Calculated properties

formula  space group  system  functional  result
wurtzite BeTe  -  -  G0W0@r2SCAN (with r2SCAN's spin-orbit coupling added)  calculated smallest direct gap from G0W0 with spin-orbit coupling 3.75 eV; calculated G₀W₀+SOC gap difference Eg(direct) − Eg(fundamental) 0.61 eV
tetragonal VGe2  I4/mmm  -  r2SCAN meta-GGA  volume per atom 14.5 Å^3/atom
tetragonal VSbO4  I41md  -  r2SCAN+U  E_form -2.09 eV/atom
orthorhombic BaC7  Cmmm  spin-orbit: if heavy  r2SCAN meta-GGA  electrical resistivity due to phonon scattering at 300 K along the least resistive direction 12.43 μΩ cm; electrical resistivity anisotropy ratio (max/min) 4.98; r2SCAN Ziman electron-phonon resistivity at 77 K, SOC-corrected where applicable 2.92 μΩ cm; temperature coefficient of the phonon-limited resistivity at 300 K (r2SCAN, with any spin-orbit correction) 0.429 % per K; electron transport relaxation time τtr at 300 K (Drude model, r2SCAN, incl. any SOC correction) 11.9 fs; ħω_p (r2SCAN, incl. any SOC correction) 4.91 eV